Calculated properties

Mg2Hg2Se3Te (P3m1), +1% biaxial strain in the (0001) plane; DFT (r2SCAN); lattice strain perpendicular to the (0001) planes -0.825 %
CdPb2Se3 (#164); DFT-LDA (remark: without LO-TO splitting); highest-frequency Γ mode without LO–TO splitting 157 cm-1